DFT results

HSE06 on r²SCAN geometries run on amorphous InGaZnO₄ with a low mass density of 5.24 g cm⁻³, O atom (bonded to 2 Ga and 1 Zn at 1.84 to 2.14 Å), quenched, defect-free, sample ID 2 (remark: such values missed their lab check; a learned potential made the glass) finished: ¹⁷O quadrupolar coupling constant C_Q = -5.77 MHz